Calculated properties

* α-gallium nitride, Be_Ga-Mg_Ga, charge -1, spin 1/2, about C1 symmetry, nucleus: Ga with 4 N at 1.94 to 1.96 Å, 1.96 Å from the atom with the most spin: PBEsol on HSE06 geometries (remark: the isotropic part lacks core polarization) Fermi contact term for ⁶⁹Ga -65.4 MHz, Ga-69 dipolar hyperfine constant A_dip (A∥ = A_iso + 2A_dip) -1.71 MHz
* beta-gallium oxide, Be_Ga-C_O, charge 0, spin 1/2, on the Ga site with 4 O at a mean 1.84 Å and the O site with 3 Ga at a mean 1.87 Å, about C1 symmetry, nucleus: Ga with 4 O at 1.83 to 1.87 Å, 4.75 Å from the atom with the most spin: PBEsol on HSE06 geometries (remark: this charge is never the stable one; the isotropic part lacks core polarization) Fermi contact term for ⁶⁹Ga 29.9 MHz, Ga-69 dipolar hyperfine constant A_dip (A∥ = A_iso + 2A_dip) 1.57 MHz